formula, symmetry, system, functional, remark, surface energy [J/m²]
PtLa₂As₂, #194, "(101̄0) surface plane, 7.5 Å film", HSE06 hybrid DFT, doubtful: it includes the strain energy of another functional's geometry, 1.33
PtSeTe, #11, "(010) surface plane, 9.8 Å film", r2SCAN meta-GGA, doubtful: it includes the strain energy of another functional's geometry, 0.88
Hg₂SiS₄, #121, "(101) surface plane, 5.0 Å film", r2SCAN meta-GGA, -, 0.12
GaCuV₂, #11, "(010) surface plane, 9.4 Å film", vdW-DF2, doubtful: it includes the strain energy of another functional's geometry, 1.41
ScPdP, Pnma, "(001) surface, 14.9 Å film", DFT-LDA, doubtful: it includes the strain energy of another functional's geometry, 2.22
Cu₂PdSc₈, #12, "(110) surface plane, 13.4 Å film", HSE06 hybrid DFT, doubtful: it includes the strain energy of another functional's geometry, 1.52
ordered In₀.₇₅Ga₀.₂₅P, #121, "(100) surface plane, 14.4 Å film", MS-PBEl, doubtful: it includes the strain energy of another functional's geometry, 0.91
Zn₃Cd₂MgS₆, #157, "(101̄0) surface plane, 11.7 Å film", HSE06 hybrid DFT, -, 0.35